DFT results

HSE06 run on B₂Al₄N₅As (P3m1) finished: computed energy band gap = 0.00 eV
evGW@r²SCAN run on NiRe2O8 (P-3m1), +3% biaxial strain in the (0001) plane, other dimensions held finished: computed energy band gap = 6.56 eV
LDA run on CaSn₂O₅ (Cmcm) finished: computed energy band gap = 1.57 eV
r2SCAN run on NbRe3 (P42/mmc) finished: computed energy band gap = 0.00 eV